Formula  Symmetry  Method  Result
Ba2Au  C2/m  r2SCAN+rVV10  ρλ along the worst axis 69.5 ×10⁻¹⁶ Ω m²
La6CAs2  P21/c  r2SCAN+rVV10  ρλ along the worst axis 89.4 ×10⁻¹⁶ Ω m²
ordered Hf2.5Ti0.5Fe2  P4/mmm, no. 123  DFT (r2SCAN)  ρλ along the worst axis 79.8 ×10⁻¹⁶ Ω m²; transport spin polarisation 1 %
Sc2Mn3Ir  C2/m, no. 12  DFT (r2SCAN)  ρλ along the worst axis 22.4 ×10⁻¹⁶ Ω m²
Ba6Rh2Pd  P-31m, no. 162  DFT (r2SCAN)  ρλ along the worst axis 55.8 ×10⁻¹⁶ Ω m²
Sr4S3  R-3m, no. 166  r2SCAN+rVV10  ρλ along the worst axis 240 ×10⁻¹⁶ Ω m²; transport spin polarisation -55 %
Y3InGa3  C2/m, no. 12  DFT (r2SCAN)  ρλ along the worst axis 51.6 ×10⁻¹⁶ Ω m²
Ba5Ag2Sn  I4/mcm, no. 140  DFT (r2SCAN)  ρλ along the worst axis 61.3 ×10⁻¹⁶ Ω m²; transport spin polarisation -30 %
Ba8RhAu2  C2/m  r2SCAN+rVV10  ρλ along the worst axis 54.1 ×10⁻¹⁶ Ω m²; transport spin polarisation 0.0 %
Ti3VMn2  P4/mmm, no. 123  DFT (r2SCAN)  ρλ along the worst axis 27.8 ×10⁻¹⁶ Ω m²; transport spin polarisation -15 %
Sr2CaMg2  P21/m, no. 11  DFT (r2SCAN)  ρλ along the worst axis 48.1 ×10⁻¹⁶ Ω m²; transport spin polarisation 60 %
YB  R-3m, no. 166  r2SCAN+rVV10  ρλ along the worst axis 18.4 ×10⁻¹⁶ Ω m²; transport spin polarisation -3 %